Calculated properties

compound	symmetry	system	functional	mean atomic volume [Å³/atom]
YMn2O6	P-31m	-	PBEsol	11
InAlPSb	#25	-	PET-OMAD-S (machine-learned potential)	27
RbNaIn2Si2	#99	-	PBEsol	28
K2ZnSnSeTe3	#8	-	r²SCAN	35
Ga2Sb2S3Te3	R-3m	-	HSE06+D3(BJ)	23
BaZnOSe	#186	-	MACE-MPA-0+D3(BJ) (machine-learned potential)	23
CuGa3As2Se2	#115	-	SCAN0	22
AgAl3As2Se2	P-4m2	-	LDA	23
SrIrZnCd	#8	-	MACE-MPA-0 (machine-learned potential)	25
C11b HfPd2	-	-	r²SCAN	17
W2Rh3Zn	#123	-	LDA	14
CoSi	#62	-	MS1	11
Y2CoRu3P4	C222	+2% biaxial strain in the (001) plane	PBEsol	15
AuSbSe2	#166	-	PET-OMat-S (machine-learned potential)	24
BaPdBi2	#63	-	HSE06	31
AlB2	#191	-	PBEsol	8